- bond-breaking step MoOCl4* → MoOCl3* + Cl* on chlorine-precovered molybdenum (321), 7.2 Cl nm⁻², surface cell area 1.11 nm²: rev-vdW-DF2 (remark: this method missed its lab check on clean surfaces' barriers; the saddle has no imaginary mode on a rigid slab; the layer rearranges into a higher form than its reference, and a lower one may exist) transition-state destabilisation relative to the clean surface, both energies referenced to the gas (positive = less stable) 4.08 eV
- reaction Rh(C2H4)2(acac)* → Rh(CH3C(O)CHC(CH2)O)(C2H4)2* + H* on Rh(211) precovered with 7.9 O per nm², 1.78 nm² cell, acac: acetylacetonate: RPBE//rev-vdW-DF2 (remark: the surface itself rearranges; it binds differently on the clean surface) transition-state destabilisation relative to the clean surface, both energies referenced to the gas (positive = less stable) 1.80 eV
- O2(ads) → 2 O(ads) on the Ru(10-15) surface with a preadsorbed Me-amd coverage of 2.4 nm⁻², 1.69 nm² cell, Me-amd: N,N'-dimethylacetamidinate: rev-vdW-DF2 (remark: this method missed its lab check on clean surfaces' barriers; the clean surface's cell may differ in width) transition-state destabilisation relative to the clean surface, both energies referenced to the gas (positive = less stable) 0.37 eV